P substitution for Al at the (112)[1-10] symmetric tilt GB in CuAl2 (θ phase), Al substitutional site, 1.9 Å off the boundary plane, 1 solute/0.83 nm² by r2SCAN (remark: not checked against measurements) => segregation energy from a substitutional site in bulk CuAl2 (negative if bound) -0.08 eV